Crystal; Symmetry; Theory; Bulk modulus [GPa]
cubic Ti4Nb4Mo4CoCu3; P-43m; MACE-MPA-0 (machine-learned potential); 176
TaNi4Ga; C2/m; MACE-MPA-0 (machine-learned potential); 179
rhombohedral IrRh4; R-3m; PBEsol; 315
cubic ScPtAgIn; F-43m; PBEsol; 131
triclinic Cd2SnGePSb3; P1; r2SCAN; 49
monoclinic Y2Pd2Cu3; C2/m; PET-MAD-S 1.6 (machine-learned potential); 94
tetragonal Rb2NiCl5; I4mm; PET-OMat-S (machine-learned potential); 11
orthorhombic SrGeOSe2; P212121; SevenNet-l3i5+D3(BJ) (machine-learned potential); 22